{"formula": "HfGe", "sg": "P6₃/mmc, #194", "xc": "DFT-r2SCAN", "average Hf Bader charge [e]": 1.56, "average Ge Bader charge [e]": -1.56}
{"formula": "PuSm₃Rb₄S₈", "sg": "R-3m, #166", "xc": "DFT-HSE06", "remark": "4f levels left out", "calculated bandgap energy [eV]": 2.37}